At the r2SCAN meta-GGA level, rhombohedral AgCoS<sub>2</sub> (R-3m) shows a static dielectric constant of 13.0.
According to r2SCAN and HSE06, ZnCr2Se4 (Fd-3m) has a static dielectric constant of 11.2.
According to r2SCAN meta-GGA, triclinic Bi<sub>3</sub>O<sub>12</sub>SbW<sub>2</sub> (P1) has a static dielectric constant of 52.1.
At the PBEsol+U level, rhombohedral MgO<sub>2</sub>V (R-3m) shows a static dielectric constant of 10.0.
At the r2SCAN meta-GGA level, rhombohedral Ba<sub>2</sub>ClCuO<sub>2</sub> (R-3m) shows a static dielectric constant of 8.3.
According to r2SCAN meta-GGA, orthorhombic CaO<sub>7</sub>P<sub>2</sub>Pd (Imma) has a static dielectric constant of 9.8.
According to r2SCAN meta-GGA, perovskite strontium cerate has a static dielectric constant of 27.4.
At the r2SCAN and r2SCAN+rVV10 level, Zn2P2S6 (C2/m) shows a static dielectric constant of 13.4.
According to r2SCAN+U and HSE06, VO2 (P1) has a static dielectric constant of 34.0. Experimentally, VO2 (monoclinic, P21/c) has a static permittivity of 30 (low-temperature insulating phase, approximate).
At the r2SCAN and HSE06 level, trigonal CaCuF<sub>6</sub>Sr (P-31c) shows a static dielectric constant of 8.0.
According to r2SCAN+U and HSE06, triclinic BaF<sub>6</sub>Mo (P-1) has a static dielectric constant of 9.1.
At the r2SCAN meta-GGA level, Ca2SiS4 (Pnma) shows a static dielectric constant of 7.8.
According to r2SCAN and r2SCAN+rVV10, HfNCl (R-3m) has a static dielectric constant of 10.4.
At the r2SCAN meta-GGA level, tetragonal Ag<sub>2</sub>AlBO<sub>4</sub> (I-4) shows a static dielectric constant of 10.1.
At the r2SCAN meta-GGA level, monoclinic Cu<sub>3</sub>SSe<sub>2</sub>TaTe (Cm) shows a static dielectric constant of 7.2.
According to r2SCAN+U and HSE06, mawbyite (As<sub>2</sub>Fe<sub>2</sub>H<sub>2</sub>O<sub>10</sub>Pb) has a static dielectric constant of 18.0.